DFT results

formula & symmetry & functional & formation energy [eV per atom] \\
\hline
In2Ga2AlSb5 & I-4m2, no. 119 & r²SCAN & -0.23 \\